DFT results

| crystal | symmetry | case | functional | remark | result |
|---|---|---|---|---|---|
| additional N atom in a-Ru<sub>70</sub>Ta<sub>30</sub> | - | in one cell, at the most stable site, with nearby atoms Ru 2.03, Ta 2.06, Ta 2.07, Ta 2.17, Ru 2.24 Å away, without zero-point energy | RPBE on rescaled r2SCAN geometries | not checked against measurements; a learned potential made the glass | solution energy at the most stable site (per atom, from N2 gas) -0.94 eV |
| zinc-blende gallium arsenide | F-43m, no. 216 | N<sub>As</sub>–V<sub>As</sub> complex, net spin moment: 1 μB for charge 0, 0 μB for charge -1, metastable defect configuration for charge 0 | HISS + one-dimensional multiphonon theory with HSE06 coupling | one charge is never the lowest (negative U); one vibration describes it poorly; from an extrapolated curve; such values missed their lab check badly, and real capture can be far faster | direct multiphonon capture cross-section at 300 K (hole capture at charge -1) 4.5e-15 cm² |
| hafnon (hafnium silicate) | - | Sc<sub>Hf</sub>, q = +1, S = 1, approximate C1 symmetry | DD-PBE0 on HSE06 geometries | a lower, rearranged state exists | net spin on all the Hf atoms -0.03 electrons; net spin on all the O atoms 2.06 electrons; net spin on all the Sc atoms -0.01 electrons; net spin on all the Si atoms -0.03 electrons |
| InAlP<sub>2</sub> (P-4m2) at a substitutional Be doping level of 1.4×10²¹/cm³ (12.5% of Al positions) | - | ordered-alloy model without spin-orbit coupling, periodic arrangement of neutral dopant atoms, undoped bulk r2SCAN cell dimensions | LAK on r2SCAN geometries | not checked against measurements | Fermi level below the valence band edge 0.276 eV; Fermi level below the conduction band edge 2.586 eV |
| Ir(111) (clean) | - | band of the bend of IrH bonded to 9 Ir (the lower in wavenumber of 2 such; one mode per cell) at the reacting site before the step Me* + H* → CH4 (earlier: CH4 dissociates at a bond to H), in-plane cell area of 1.0 nm² | PBEsol | not checked against measurements | infrared intensity (per cell, field normal to the surface) 0.0 km/mol |
| interstitial H in amorphous In-Hf oxide (In:Hf = 5:1) | - | charge -1, as a hydroxyl whose O is bonded to In at 2.16 Å, In at 2.36 Å, In at 2.43 Å, with the next O 1.83 Å from H | r2SCAN | a learned potential made the glass; this method's wavenumbers just missed their lab check | harmonic O-H stretch wavenumber 3185 cm-1; O-H bond length 0.991 Å; Bader charge of H 0.58 e |
| sapphire (alumina) | - | Cl<sub>O</sub>–O<sub>i</sub> complex, charge 0, spin 1/2, about C1 symmetry, nucleus: Cl with 4 Al at 2.16 to 2.31 Å, part of the defect, 3.12 Å from the atom with the most spin | r2SCAN on HSE06 geometries | this charge is never the stable one; the isotropic part lacks core polarization; in a test radical the isotropic part was over 25% off the all-electron value | isotropic ³⁵Cl hyperfine coupling a -2.90 MHz; axial ³⁵Cl hyperfine coupling b (A∥ = a + 2b) 0.14 MHz |
| Ta diffusion along the coincidence interface of Ir(111) with Ti-terminated TiN(111) | - | matched at 16:13 surface cells, rotated by 13.9°, TiN strained by 0.8% and 0.8% | PBEsol | the same calculation in r2SCAN missed its lab check; an idealized interface; metastable, as the host can rebuild around the defect | migration barrier of the pair of substitutional Ta and a vacancy on Ir sites (along [-101]) 2.92 eV; migration barrier of the pair of substitutional Ta and a vacancy on Ir sites (along [1-21]) 2.92 eV |
| diamond-cubic Ge | Fd-3m | vanadium (V, which isn't a vacancy) on Ge's site, at the measured lattice, charge -1, spin 1, about Td symmetry, nucleus: Ge with 4 Ge at 2.45 Å, 8.0 Å from the atom with the most spin, mean of 12 alike | HSE06 | - | net spin on the atom (in its Voronoi cell) -0.003 electrons; net p spin on the atom (in its PAW sphere) -0.002 electrons |
| fragmentation of adsorbed SiHCl<sub>3</sub> into adsorbed SiCl<sub>3</sub> and one hydrogen adatom on the Si-terminated (112) face of tetragonal MoSi<sub>2</sub> with silicon predeposited at an areal density of 16.9 atoms/nm² | - | in-plane cell area 1.24 nm² | RPBE//rev-vdW-DF2 | the layer has a lower arrangement that the search missed; the surface itself rearranges; counts from the reactant's rearranged layer | energy of the transition state relative to the gas-phase reactant 0.85 eV; energy of the transition state less that on the clean surface, both relative to the gas -0.05 eV |
| aqueous [Pd(CH2N5)(OH)(H2O)2] | - | square planar, singlet, ligand bound by 1 ring N; ligand, in any protonation state: 5-aminotetrazolate | B3LYP-D4/C-PCM with no outer waters | - | bond length from Pd to the ligand's ring N 1.992 Å; bond length from Pd to hydroxide 1.979 Å; shortest bond length from Pd to water 2.100 Å; longest bond length from Pd to water 2.107 Å |
| HfO<sub>2</sub>(-111) (monoclinic, fluorinated, F coverage 18.3 nm⁻²) | - | surface Hf atom (bonded to 3 O and 4 F, and to N of the adsorbate; 2.2 Å below the adsorbate-free surface's top heavy atom) beside intact adsorbed benzotriazole, 0.76 nm⁻² coverage | r2SCAN+rVV10 | the surface is metastable, as it has a lower form; a bond of the surface opens | shortest bond length Hf-O 1.96 Å; longest bond length Hf-O 2.24 Å; shortest bond length Hf-F 2.03 Å; longest bond length Hf-F 2.52 Å; bond length Hf-N (to the adsorbate) 2.31 Å |
| bixbyite scandium oxide | - | Al<sub>Sc</sub>–H<sub>i</sub> complex, charge state +1, at the Sc site with 6 O neighbors at 2.12 Å | r2SCAN | such values missed their lab check, which had only other elements | initial-state Sc 2p binding-energy shift from the perfect crystal (one atom 2.7 Å from the defect's centre) 0.31 eV; initial-state Sc 2p binding-energy shift from the perfect crystal (one atom 2.8 Å from the defect's centre) 0.24 eV; initial-state Sc 2p binding-energy shift from the perfect crystal (one atom 3.0 Å from the defect's centre) 0.28 eV; initial-state Sc 2p binding-energy shift from the perfect crystal (one atom 3.1 Å from the defect's centre, the lower in value of 2 sorts there) 0.28 eV; initial-state Sc 2p binding-energy shift from the perfect crystal (one atom 3.1 Å from the defect's centre, the higher in value of 2 sorts there) 0.51 eV; initial-state Sc 2p binding-energy shift from the perfect crystal (one atom 3.9 Å from the defect's centre) 0.28 eV |
| F on O's site in amorphous InGaZnO4 of low density (5.53 g/cm³) | - | at an O site originally bonded to Ga at 1.85 Å, Zn at 1.87 Å, Zn at 1.97 Å | HSE06 (relaxed in HSE06) | a learned potential made the glass; not checked against measurements; one site in one model; may include the glass's own relaxation; the glass itself moved as HSE06 relaxed it | reaction energy of filling the O vacancy (negative if favourable) (from ½F2, charge +2 when empty and +1 when filled, Fermi level at the conduction band minimum) -4.33 eV |
| gas-phase abstraction Rh(EtCp)(cod) + H → Rh(cyclo[C(CHCH3)CHCHCHCH])(cod) + H2 | - | cod: 1,5-cyclooctadiene | ωB97X-D3(BJ) | - | C-H distance (reacting bond in the first reactant) 1.10 Å; C-H Mayer bond order (reacting bond in the first reactant) 0.93; Hirshfeld charge on the Rh in the first reactant 0.35 e; Hirshfeld charge on the C at the reaction site in the first reactant -0.07 e |
| α-quartz silica | P3<sub>2</sub>21, no. 154 | Sn<sub>Si</sub>–Cu<sub>i</sub> complex, defect charge +2, electron spin 1/2, point symmetry ~C1 | PBEsol on HSE06 geometries | - | net spin on all the Cu atoms 0.61 electrons; net spin on all the O atoms 0.39 electrons; net spin on all the Si atoms 0.00 electrons; net spin on all the Sn atoms 0.00 electrons |
| reaction acac* → CH3C(O)CHC(CH2)O* + H* on Al/Cu-terminated θ-CuAl2(101) | - | acac: acetylacetonate | optB88-vdW//rev-vdW-DF2 | the same calculation in rev-vdW-DF2 missed its lab check | activation barrier from the adsorbed reactant 1.06 eV |
| Mo(110) (clean) | - | band of the wag of NH2 bonded to two Mo (mixed with the twist of NH2 bonded to two Mo; the lower in wavenumber of 2 such; one mode per cell) at the reacting site after the step N2H4 → NH2* + NH2* (N2H4 dissociates at its N-N bond), in-plane cell area of 1.1 nm² | r2SCAN+rVV10 | not checked against measurements; the product may have lower forms | infrared intensity (per cell, field normal to the surface) 0.0 km/mol |
| unmodified rhodium (111) | - | ordered monolayer of the thiol C6H5F9S (R-SH → RS* + ½ H2, R = 1H,1H,2H,2H-perfluorohexyl), 3.22 molecules/nm², 2 per cell | rev-vdW-DF2 | this kind of calculation missed its lab check | monolayer thickness (from the uncoated surface's top atom to the molecules', not counting H) 8.4 Å |
| beta-silicon nitride | - | Zn<sub>Si</sub>, charge q = 0, 2S = 2, n<sub>def</sub> = 1×10²⁰ cm⁻³ | PBEsol (partly with r2SCAN force constants) + T-matrix and Boltzmann transport | the same calculation in r2SCAN missed its lab check; leaves out scattering by the defect's spin or reorientation; this method makes the pure crystal's conductivity far too high; the force constants are rough; sensitive to a small gap between the defect's levels | mean phonon-defect scattering rate from the mass change alone (2 THz) 0.31 ns⁻¹; mean phonon-defect scattering rate from the mass change alone (3 THz) 2.2 ns⁻¹; mean phonon-defect scattering rate from the mass change alone (4 THz) 6.6 ns⁻¹; mean phonon-defect scattering rate from the mass change alone (6 THz) 61 ns⁻¹; mean phonon-defect scattering rate from the mass change alone (8 THz) 54 ns⁻¹; mean phonon-defect scattering rate from the mass change alone (12 THz) 43 ns⁻¹ |
| P63mc phase of AlN incorporating 1.3×10²¹ Ge atoms per cm³ in place of 2.78% of its Al atoms | - | periodic charge-neutral doping, pristine r2SCAN lattice constants, SOC not included | HSE06 on r2SCAN geometries | not checked against measurements | computed mean energy of the majority-spin Ge s level in the gap (above the valence band edge) 4.14 eV; computed bottom of the majority-spin Ge s level in the gap (above the valence band edge) 3.98 eV; computed top of the majority-spin Ge s level in the gap (above the valence band edge) 4.19 eV; filling of the majority-spin Ge s level in the gap 100 %; share on Ge of the majority-spin Ge s level in the gap 36 % |
| hexagonal vanadium disilicide | P6<sub>2</sub>22, no. 180 | free-standing 1.48 nm thick (0001) film, decomposed using atomic-sphere projections, conduction along [11-20] at 300 K, film of 7 atomic planes | r2SCAN | magnetic here, unlike the bulk, perhaps spuriously | share of the ballistic conductance (layer 7 from the top, V/Si) 10.6 % |
| wurtzite Al<sub>0.67</sub>Sc<sub>0.33</sub>N(0001) capacitor with short-circuited Pt(111) electrodes | - | 8 cation planes thick, ordered alloy with zigzag chains of the rarer cation, fcc Pt strained to fit the film, abrupt single-domain model, polarized from bottom to top, with one N vacancy in the layer of cation plane 7 from the bottom, one per 55 Å², neutral cell | r2SCAN+rVV10 | not checked against measurements | vacancy formation energy (relative to N2 at 0 K, uncorrected) 3.79 eV; number of electrons that the defect gives the bottom electrode's own atoms (Bader) 0.07; number of electrons that the defect gives the top electrode's own atoms (Bader) 0.34 |
| gas-phase ion-pair formation e⁻ + Ti(NMe2)3(SMe) → Ti(NMe2)2(SMe)⁻ + NMe2⁺ (rearranged) + e⁻ | - | - | ωB97M-V//ωB97X-D3(BJ) | not checked against measurements | thermochemical threshold energy at 0 K 8.44 eV |
| GaN | F-43m | in shear on (111) along [11-2], other stresses relaxed | RPBE | - | true shear stress (at 42% shear strain) 15.6 GPa; true shear stress (at 45.5% shear strain) 16.2 GPa; true shear stress (at 49% shear strain) 16.3 GPa; true shear stress (at 52.5% shear strain) 15.9 GPa |
| an N vacancy near the interface of SiO2 on Si3N4 (model 2) | - | 6.3 Å into the amorphous Si3N4 from interface 2, at a site bonded to 3 Si, Fermi level at the VBM of amorphous Si3N4, against N2 molecules | HSE06 | one site in one model; not checked against measurements | formation energy (charge +2) 0.41 eV; formation energy (charge +1) 1.53 eV; formation energy (charge 0) 3.05 eV; formation energy (charge -1) 5.66 eV |
| Co(0001) (clean surface) | - | C atom (in CH3Al; bonded to 3 H and Al) of reacted AlMeCl2 (split into CH3Al (on Co) and 2 × Cl (on Co)), 1.19 nm⁻² coverage | r2SCAN ΔSCF on r2SCAN+rVV10 geometries | not checked against measurements; other products may be lower | initial-state part of the C 1s shift (relative to C bonded to 3 H and Al in gaseous AlMeCl2, after adding the adsorbate-free surface's work function) 0.17 eV |
| a free-standing (-111) film of 6 cation layers cut from monoclinic (P21/c) ZrO2 | - | with 2 H2O taken up on each face, doped with 2 N for O and 1 O vacancy per 44 Å² cell, dopants in the second cation layer | r2SCAN on r2SCAN+rVV10 geometries | not checked against measurements; sensitive to the arrangement of H | change on doping in the vacuum-level step (face near the dopants minus far face) 0.23 eV |
| cleavage of SiHCl<sub>3</sub>* into SiHCl<sub>2</sub>* and Cl* on the (100) face of Co/Si-terminated CoSi predosed with 2.6 acac per square nanometre | - | 1.56 nm² cell, acac: acetylacetonate | r2SCAN+rVV10//rev-vdW-DF2 | the same calculation in rev-vdW-DF2 missed its lab check on clean surfaces' barriers; a lower path may have been missed; DFT didn't follow the whole path; the slab's lower magnetic state isn't used | activation barrier from the adsorbed reactant 1.26 eV; reverse activation barrier from the separately adsorbed products 2.04 eV; energy of the transition state relative to the gas-phase reactant 0.71 eV |
| the gas-phase silylation TaCl5 + SiHCl3 → Ta(SiCl3)Cl4 + HCl | - | - | ωB97X-D3(BJ) | an atom bridges the metal and another atom in the product | Ta-Si distance (new bond in the first product) 2.56 Å; Ta-Si Mayer bond order (new bond in the first product) 0.85; Hirshfeld charge on the Ta in the first product 0.47 e |
| extra O atom at an interstitial site near the amorphous SiO<sub>2</sub>/amorphous InGaZnO<sub>4</sub> interface | - | a-InGaZnO<sub>4</sub>, 4.7 Å from interface 1, neighbours 1 Ga + 1 In + 1 O at q = +2, 2 Ga + 2 In at q = -2 | HSE06 | one site in one model | net spin moment (charge state -2) 0.00 μB; length of the O atom's shortest bond, to Ga (charge state -2) 1.915 Å; intrinsic atomic orbital (IAO) charge of the O atom (charge state -2) -0.77 e |
| supported Ag cluster (2 atoms) on clean TiO<sub>2</sub>(110) in the rutile structure | - | most stable configuration found, no reaction with the surface | PBEsol | the same calculation in r2SCAN+rVV10 missed its lab check; depends on the slab's thickness | binding energy per atom against isolated adatoms (positive if bound) 0.75 eV; energy to detach one atom as an isolated adatom 1.50 eV; energy per atom relative to the bulk metal 1.40 eV; binding energy per atom against free atoms (positive if bound) 1.69 eV |